Q: What does r2SCAN meta-GGA give for the (20$\bar{1}$) face of CdSiAsP (No. 9)?
A: The E$_{surf}$ is 0.71 J/m².